Formula  Symmetry  Case  Theory  Remark  Result
monoclinic ZnSnAsSb  Cc  (010) surface plane, 12.9 Å thick  r2SCAN meta-GGA  -  electron affinity 4.44 eV
triclinic Ba₂Mg₂Sb₃  P1̄  V(Mg)× (site 1 of 2), 28-atom simulation cell  r2SCAN+D4  doubtful: the moment doesn't fit the electron count, so bands are partly filled on this k-mesh  net spin moment of the cell 1.061 μB; largest spin moment on one atom 0.217 μB
Rh2AgSi  P4/mmm  -  r2SCAN+SOC  -  density of states within about 0.2 eV of the Fermi level 0.437 states/eV per atom; mean Fermi velocity 5.419 10⁵ m/s
orthorhombic MgZnSe₂  Pmn2₁  -  DFT-LDA  doubtful: it includes the strain energy of another functional's geometry  energy of formation -0.93 eV per atom
tetragonal MnNi₂Ga₃  P4/mmm  (101) surface plane, 10.5 Å thick  MACE-MPA-0 (machine-learned potential)  -  surface energy 1.48 J/m²
monoclinic MgZn₂O₃  Pm  V(Mg)× (site 2 of 2), 24-atom host supercell, chemical potentials taken from the elemental phases  SCAN+rVV10  doubtful: it includes the strain energy of another functional's geometry  defect formation energy 8.67 eV
rhombohedral VMo₂CrO₆  R3  W(Cr), 1 in every 4 substituted  r2SCAN meta-GGA  doubtful: the cell isn't fully relaxed  net spin moment of the cell 10 μB; largest spin moment on one atom 2.428 μB
tetragonal Ba₂Au₇Bi  P4̄m2  Cd(Bi), 1 in every 4 substituted  DFT (PBEsol)  -  substitution energy -0.01 eV
monoclinic K₂NaTlI₄  P2/m  V(K)× (site 2 of 2), 32-atom simulation cell  HSE06 hybrid DFT  -  theoretical widest gap near the Fermi level 4.029 eV; theoretical gap between filled and empty levels 0.000 eV
La2Ni3Si2  -  (001) film, about 12 Å thick (on the ordered crystal's own axes), with Pt for the outermost Ni  r2SCAN meta-GGA  -  density of states within about 0.2 eV of the Fermi level 0.579 states/eV per atom
tetragonal TiCoAl  I4mm  V(Ti)×, 27-atom host supercell, chemical potentials taken from the elemental phases  PET-OMat-S (machine-learned potential)  -  defect formation energy 2.34 eV
tetragonal Fe₂PtNiN  P4/mmm  Co(Fe), 1 in every 12 substituted  DFT (PBEsol)  -  substitution energy 0.31 eV
trigonal SrRuFeO₆  P312  (112̄0) surface plane, 10.1 Å thick  HSE06 hybrid DFT  -  largest spin moment on one atom 3.017 μB
Co2PtNiAl4  R-3m  neutral Co-on-Ni antisite, 32-atom cell  r2SCAN meta-GGA  -  mean outward shift of the defect site's first shell of neighbours -0.028 Å; largest shift of a host atom 0.029 Å
orthorhombic Ta₂VRu₅  Pbam  (100) surface plane, 13.3 Å thick  DFT (PBEsol)  -  density of states within about 0.2 eV of the Fermi level 0.715 states/eV per atom
CdZn2O3  Cc  F substituting for O (site 1 of 3), 1 in 18  HSE06 hybrid DFT  -  theoretical widest gap near the Fermi level 1.508 eV; theoretical gap between filled and empty levels 0.000 eV
CaLaS₂  -  (110) film, film thickness ~12 Å, {100}-oriented with respect to the parent cubic axes, Sr in place of the outermost Ca  WC  -  density of states within about 0.2 eV of the Fermi level 0.327 states/eV per atom
orthorhombic TiNbW₂Al₁₂  Pmmm  -  DFT (PBEsol)  -  density of states within about 0.4 eV of the Fermi level 0.360 states/eV per atom
tetragonal Hf₂Fe₂IrRhIn₂  P4̄m2  -  rev-vdW-DF2  -  density of states within about 0.4 eV of the Fermi level 0.438 states/eV per atom
tetragonal Pt₂ZnGa₂  P4/mbm  (100) surface plane, 13.9 Å thick  HISS  doubtful: it includes the strain energy of another functional's geometry  surface energy 1.75 J/m²
NbS2  Cmcm  -  rev-vdW-DF2  -  volume 18.8 Å³ per atom
tetragonal Y₄TaN₅  I4  (110) surface plane, 10.5 Å thick  HSEsol  -  density of states within about 0.2 eV of the Fermi level 0.338 states/eV per atom
La10ZnAgPb6  P-31m  -  DFT (PBEsol)  -  density of states within about 0.4 eV of the Fermi level 1.093 states/eV per atom; shear modulus (Hill average) 22.50 GPa; Young's modulus (Hill average) 58.84 GPa; highest zone-centre vibration of the computed cell 119.0 cm⁻¹; Poisson's ratio (Hill average) 0.308; longitudinal speed of sound in a polycrystal 3.104 km/s
orthorhombic Sn₃Ge₅  Pmm2  V(Ge)× (site 1 of 3), 32-atom simulation cell  HSE06 hybrid DFT  -  density of states within about 0.4 eV of the Fermi level 0.202 states/eV per atom